Calculated properties

Q: What does r2SCAN+rVV10 give for the ligand transfer Cl* + Hhfac → hfac* + HCl, which hands hfac to a top La atom (originally bonded to 8 Cl) on (10-10) LaCl3 surface (1.96 nm² slab cell)?
A: The Bader charge of the reacting La atom at the transition state is 2.18 e, the Bader charge of the reacting Cl atom at the transition state is -0.38 e and the Bader charge of the reacting H atom at the transition state is 0.36 e.